We ran r2SCAN meta-GGA on the Y-Mn-In compound YMnIn5 (P4/mmm) and found that its closest Mn–In contact distance is 2.79 angstrom, its first-neighbor distance r(In–In) is 3.02 angstrom and its closest Y–In contact distance is 3.25 angstrom.
When the niobium palladium antimonide NbPd6Sb (P4/mmm) is calculated with r2SCAN meta-GGA, the closest Nb–Pd contact distance is 2.75 angstrom, the first-neighbor distance r(Pd–Pd) is 2.75 angstrom and the closest Pd–Sb contact distance is 2.81 angstrom.
When wurtzite-stannite MgCu2SiS4 is calculated with r2SCAN meta-GGA, the bulk modulus B_0 is 80 GPa.
We ran r2SCAN + SOC on C6H8Cl2N4 (C2/c) and found that its hole-band spin splitting is 0.00 meV, its coefficient α of the SOC-induced valence-band spin splitting is 0.00 eV Å, its magnitude of the conduction-band spin splitting is 0.00 meV and its conduction-band spin-splitting coefficient α is 0.00 eV Å.